At the a mean-field microkinetic model on rev-vdW-DF2 (worse than guessing on published processes) level, thermal ALD of Mo on Mo(110) using CpMo(CO)3H followed by H2O2 (doses: 10 Pa for 2 s then 100 Pa for 10 s, with 5 s purges) (remark: this model missed its lab check; the model has no sink for the precursor's carbon, so any that stays limits growth; saturation is unsure, as dense layers rebuild the surface; no growth of Mo, with solid MoO2 favoured; that may be false, as this functional puts deposition too far uphill) shows a net number of Mo atoms deposited per unit area per cycle at 100 °C of 0.00 atoms/nm² and a net number of Mo atoms deposited per unit area per cycle at 200 °C of 0.00 atoms/nm².